Computed values

HISS predicts that an O vacancy near the interface of SiO₂ on Si₀.₇₅Ge₀.₂₅(001) at the in-plane lattice constant of Si (0.9 Å into the Si0.75Ge0.25 from interface 1, total charge 0, reaction: Si-Si + H2 → Si-H + H-Si) (remark: one path at one site in one model; not checked against measurements) has a reverse barrier of 2.33 eV.

DFT (r2SCAN) gives a-HfO₂/a-InGaZnO₄ interface with a nearby oxygen vacancy (5.7 Å into the amorphous HfO2 from interface 1, total charge +2, reaction: H in the O vacancy + H on a nearby anion → the vacancy + H2) (remark: one path at one site in one model; the products have a lower arrangement; not checked against measurements) a reverse barrier of 0.31 eV.

RPBE//r2SCAN+rVV10 gives the reaction GeH3* + H* → GeH2* + H2(g) (elimination from an adsorbed fragment; the group's H leaves with the other site's H) at the two atoms of one dimer (Ge-GeH3 and Ge-H) on otherwise H-covered Si(001)-2×1 (2.36 nm² cell) (remark: not checked against measurements; may be too high, as the path was followed without spin; the path's product lies well above the lowest) a reverse barrier (from the adsorbed products) of 0.02 eV and an overall barrier (largest rise from any state to a later one, desorption included) of 1.84 eV.

DFT (r2SCAN) predicts that a regular O atom near the interface of amorphous Al2O3 on β-Ga2O3(-201) (3.4 Å into the amorphous Al2O3 from interface 2, total charge +1, reaction: O-H → H on another O, sought towards the channel's middle) (remark: one path at one site in one model; the products have a lower arrangement; not checked against measurements) has a reverse barrier of 0.31 eV and a reaction energy (final less initial state) of 0.23 eV.

hybrid DFT (HSE06) predicts that a Si dangling bond (backed by three Si, a model of the Pb1 centre) near the interface of interface between Si₄O₅N₂ and Si(001) (1.0 Å into the Si from interface 2, total charge 0, reaction: Si• + H2O → Si-OH + H) (remark: one path at one site in one model; the bonds that change differ from those named; the released atom ends up bonded, not free; not checked against measurements) has a reverse barrier of 0.47 eV.

ωB97M-V//r2SCAN+rVV10 predicts that the reaction O-Hf(NEtMe)3* + N2H4 → O-Hf(NEtMe)2(NHNH2)* + HNEtMe (co-reactant's ligand exchange; following O-H* + Hf(NEtMe)4 → O-Hf(NEtMe)3* + HNEtMe; the grafted Hf is bonded to one O and one OH of the surface) on α-cristobalite SiO₂(101) with single silanols (one OH per surface Si) at 4.9 per nm² (A = 1.63 nm² per surface cell) (remark: r2SCAN+rVV10 missed its lab check on barriers; a barrierless path may exist; a higher saddle may lie on the way; a lower path may exist; other bonds change too) has a reverse barrier (from the adsorbed products) of 1.53 eV.

LC-ωPBE predicts that a Si dangling bond (backed by one Ge, one O and one Si) near the interface of HfO2/SiO2 on Si0.75Ge0.25(001) strained to Si (0.6 Å into the Si0.75Ge0.25 from interface 1, the upper (001) face of Si0.75Ge0.25 against SiO2, total charge 0, reaction: Si• + NH3 → Si-NH2 + H) (remark: one path at one site in one model; the bonds that change differ from those named; the released atom ends up bonded, not free; the products have a lower arrangement; not checked against measurements) has a reverse barrier of 0.42 eV.

ωB97M-V//r2SCAN+rVV10 gives the etch step *GaF2 + HF(g) → *GaF2-F + H (on 1 O) (HF splitting its H-F bond; once the site has reacted with 2 HF) on bare amorphous InGaZnO4 (1.16 nm² cell) (remark: not checked against measurements; a lower path may exist; a surface atom is also pulled from its site; one patch of a glass that a learned potential made; other bonds change too; the product isn't quite the equation's) a reverse barrier of 0.66 eV.

hybrid DFT (HSE06) gives a-Al₂O₃/a-In₃GaZn₂O₈ interface with a nearby oxygen vacancy (6.6 Å into the amorphous In3GaZn2O8 from interface 2, total charge 0, reaction: the O vacancy + H2 → 2 H on its cations) (remark: one path at one site in one model; the H2 is bound to the site; an end point may not be fully relaxed; may include a change elsewhere in the stack; more than one step, with one saddle converged; not checked against measurements) a reverse barrier of 1.17 eV.

r2SCAN+rVV10 predicts that the etch step (*F)2(*O)3AlF → the surface without it + AlF3(g) (AlF3 leaving; once the site has reacted with 3 HF) on pristine α-Al₂O₃(0001) (surface area of 1.37 nm² per cell) (remark: not checked against measurements; it's only for a move to another site; other bonds change too; the saddle may be that of another motion) has a reverse barrier (from the adsorbed products) of 2.55 eV and an overall barrier (largest rise from any state to a later one, desorption included) of 6.06 eV.

r2SCAN+rVV10 predicts that the etch step (*Si)2(*SiI)SiI + I2(g) → (*Si)2SiI2 + *SiI2 (I2 breaking the Si-Si dimer bond) on Si(100)-(2×1) surface with every surface dimer terminated by one I per atom (surface area of 1.18 nm² per cell) (remark: this method missed its lab check on barriers; a ligand bridges two atoms, which the equation doesn't show; a lower path may exist; includes the strain of a crowded layer; other bonds change too) has a reverse barrier of 0.61 eV.

rev-vdW-DF2//r2SCAN+rVV10 predicts that the etch step *Co + *Br → CoBr(g) (the Co is an adatom, and takes Br from the terrace) on Co(0001) with 1.2 Br per nm² on its terrace (0.84 nm² cell) (remark: not checked against measurements; the product is barely a minimum) has a reverse barrier (from the adsorbed products) of 0.00 eV.

hybrid DFT (HSE06) predicts that an O vacancy near the monoclinic-HfO₂(001)/amorphous-SiO₂ interface (0.2 Å into the monoclinic HfO2 from interface 1, total charge +1, reaction: H in the O vacancy → the vacancy + H on a nearby anion) (remark: one path at one site in one model; a route with other bond changes is lower; an end point may not be fully relaxed; not checked against measurements) has a reverse barrier of 0.63 eV.

RPBE gives a N3≡Ga• dangling bond near the SiO₂/GaN polar-face interfaces (0.7 Å into the GaN from interface 1, the Ga face, (0001), of GaN against SiO2, total charge 0, reaction: Ga-H → bare Ga + H on a nearby anion) (remark: one path at one site in one model; the end is hardly a minimum; not checked against measurements) a reverse barrier of 0.03 eV and a reaction energy (final less initial state) of 1.42 eV.

hybrid DFT (HSE06) predicts that oxygen vacancy near the interface of (0001)-oriented GaN with Al₂O₃ (2.7 Å into the amorphous Al2O3 from interface 1, the Ga face, (0001), of GaN against Al2O3, total charge 0, reaction: the O vacancy + H2 → 2 H on its cations) (remark: one path at one site in one model; not checked against measurements) has a reverse barrier of 1.69 eV.

DFT (r2SCAN) gives a Si dangling bond backed by two C and one N near the nitrided SiO₂/4H-SiC(11-20) interface (0.6 Å into the 4H-SiC from interface 1, total charge +1, reaction: among the atoms of Si-H, a step that forms C-H) (remark: one path at one site in one model; a more direct path may be much lower; the end is hardly a minimum; the end differs between HSE06 and r2SCAN; the same calculation in HSE06 missed its lab check) a reverse barrier of 0.01 eV.

hybrid DFT (HSE06) gives a-Al₂O₃/a-InGa₃Zn₂O₈ interface with a nearby oxygen vacancy (1.2 Å into the amorphous Al2O3 from interface 1, total charge 0, reaction: the O vacancy + H2 → 2 H on its cations) (remark: one path at one site in one model; the products have a lower arrangement; not checked against measurements) a reverse barrier of 0.87 eV and a reaction energy (final less initial state) of -0.36 eV.

r2SCAN+rVV10 predicts that the etch step (*N)2(*NH)Zr(NH2) + HCl(g) → (*N)2(*NH)ZrCl + NH3(g) (HCl replacing NH2; Zr in place of the reacting Si atom; the site also has a dative bond to *NH) on β-Si₃N₄(0001) with 6.0 × 10¹⁴ NH₂/cm² and 6.0 × 10¹⁴ NH/cm² (simulation cell of 1.50 nm²) (remark: this method missed its lab check on barriers; a barrierless path may exist; a higher saddle may lie on the way; the saddle covers only a later part of the step; the saddle covers only part of the step; the saddle may be that of another motion) has a reverse barrier (from the adsorbed products) of 0.22 eV.

rev-vdW-DF2//r2SCAN+rVV10 gives the reaction Ge2H6(g) → GeH3* + GeH3* (dissociative adsorption; GeH3 goes to the Sn atom and GeH3 to the Ge atom) at the two atoms of one dimer (bare Ge and bare Sn) on otherwise hydrogen-covered germanium (001)-(2×1) surface (A = 2.56 nm² per surface cell) (remark: r2SCAN+rVV10 missed its lab check on barriers; a lower path may exist; other bonds change too; the product isn't quite the equation's) a reverse barrier of 0.95 eV.

r2SCAN+rVV10 gives the etch step *Al + *OH + HBr(g) → *Al-Br + H2O(g) (HBr turning OH into H2O) on AlN(10-10) surface with one OH on every surface Al atom and one H on every surface N atom (simulation cell of 0.93 nm²) (remark: not checked against measurements; a barrierless path may exist; a higher saddle may lie on the way; the saddle covers only a later part of the step; the saddle covers only part of the step; the surface is metastable, as it has a lower form) a reverse barrier (from the adsorbed products) of 0.62 eV.

RPBE//r2SCAN+rVV10 predicts that the etch step *TiF2 + *O + HF(g) + H2O(g) → *TiF2-F + *O-H + H2O(g) (HF splitting its H-F bond over TiF2 and O, with H2O as the proton's relay) on fluorinated anatase TiO2(101), with 5.2 terminal F and 5.2 bridging F per nm² (surface area of 1.16 nm² per cell) (remark: not checked against measurements; a higher saddle may lie on the way; the product is barely a minimum; the saddle covers only a later part of the step; the saddle covers only part of the step) has a reverse barrier (from the adsorbed products) of 0.16 eV.

r2SCAN+rVV10 predicts that a threefold-coordinated As with a dangling bond, bonded to one As, one Ga and one In, near the interface of Al₂O₃ on the As-terminated In₀.₅Ga₀.₅As(001) surface (1.4 Å into the In0.5Ga0.5As from interface 2, the lower As-terminated (001) face of In0.5Ga0.5As against Al2O3, total charge 0, reaction: As• + H2 → As-H + H) (remark: one path at one site in one model; a route with other bond changes is lower; the released atom ends up bonded, not free; the end was held apart, and is no minimum; a doubtful saddle; no saddle lies above both ends; not checked against measurements) has a reverse barrier of 0.00 eV.

HISS gives ordinary oxygen site in the vicinity of the interface of amorphous HfO₂ on amorphous InGaZn₄O₇ (6.7 Å into the amorphous InGaZn4O7 from interface 1, total charge +1, reaction: O-H → H on another O, sought towards the channel's middle) (remark: one path at one site in one model; not checked against measurements) a reverse barrier of 0.26 eV.

RPBE//r2SCAN+rVV10 predicts that the etch step *ZrF5 + HCl(g) → *ZrF5-Cl + H (on 1 O) (HCl splitting its H-Cl bond) on fluorinated monoclinic ZrO2(-111), with 18.0 F per nm² (simulation cell of 1.33 nm²) (remark: not checked against measurements; a lower path may exist; a surface atom is also pulled from its site; other bonds change too; the product isn't quite the equation's; the surface is metastable, as it has a lower form) has a reverse barrier of 0.73 eV.

HISS gives a Si dangling bond (backed by two Si and one Ge, a centre of the Pb family) near the interface of SiO2 on Si0.5Ge0.5(001) strained to Si (0.9 Å into the Si0.5Ge0.5 from interface 1, total charge +1, reaction: Si-H + H on an anion → bare Si + H2) (remark: one path at one site in one model; the same calculation in HSE06 missed its lab check) a reverse barrier of 0.17 eV.

HISS gives Si dangling bond with two Si and one O back bonds near the Si(001)/SiO₂ interface (1.2 Å into the Si from interface 1, total charge 0, reaction: Si• + H2S → Si-SH + H) (remark: one path at one site in one model; the bonds that change differ from those named; the released atom ends up bonded, not free; not checked against measurements) a reverse barrier of 1.29 eV.

r2SCAN+rVV10 predicts that the etch step *Zn + *OH + HF(g) → *Zn-F + H2O(g) (HF turning OH into H2O) on hydroxylated wurtzite ZnO(0001), with 5.6 bridging OH per nm² (1.08 nm² cell) (remark: not checked against measurements; a higher saddle may lie on the way; the polar slab has an unscreened field; the product is barely a minimum; the saddle covers only a later part of the step; the saddle covers only part of the step) has a reverse barrier (from the adsorbed products) of 0.03 eV.

DFT (r2SCAN) predicts that trivalent Si center back-bonded to two Si atoms and one O atom near the interface of Si(001)/SiO₂/HfO₂ (0.6 Å into the Si from interface 1, the upper (001) face of Si against SiO2, total charge 0, reaction: Si-H → bare Si + H on a nearby anion) (remark: one path at one site in one model; the products have a lower arrangement; the same calculation in HSE06 missed its lab check) has a reverse barrier of 0.18 eV and a reaction energy (final less initial state) of 3.14 eV.

RPBE gives a gallium dangling bond back-bonded to three nitrogen atoms near the interface of Al₂SiO₅ with the (0001) surface of GaN (0.9 Å into the GaN from interface 1, the Ga face, (0001), of GaN against Al2SiO5, total charge 0, reaction: Ga• + HF → Ga-F + H) (remark: one path at one site in one model; not checked against measurements) a reverse barrier of 0.57 eV.

hybrid DFT (HSE06) predicts that an O vacancy near the interface of amorphous HfO2 on amorphous InGa3Zn2O8 (6.3 Å into the amorphous InGa3Zn2O8 from interface 1, total charge +1, reaction: H in the O vacancy → the vacancy + H on a nearby anion) (remark: one path at one site in one model; the products have a lower arrangement; not checked against measurements) has a reverse barrier of 1.11 eV and a reaction energy (final less initial state) of 0.02 eV.

r2SCAN+rVV10 predicts that the etch step *Cu + *H → CuH(g) (the Cu is an adatom, and takes H from the terrace) on Cu(111) whose terrace holds 1.1 H atoms per nm² (surface area of 0.88 nm² per cell) (remark: not checked against measurements; a higher saddle may lie on the way; the product is barely a minimum) has a reverse barrier (from the adsorbed products) of 0.02 eV.

LC-ωPBE predicts that a Si dangling bond (backed by two Si and one Ge) near the interface of HfO2/SiO2 on Si0.5Ge0.5(001) strained to Si (0.6 Å into the Si0.5Ge0.5 from interface 4, the lower (001) face of Si0.5Ge0.5 against SiO2, total charge 0, reaction: Si• + H2 → Si-H + H) (remark: one path at one site in one model; the released atom ends up bonded, not free; more than one step, with one saddle converged; the products have a lower arrangement; the same calculation in HSE06 missed its lab check) has a reverse barrier of 0.69 eV.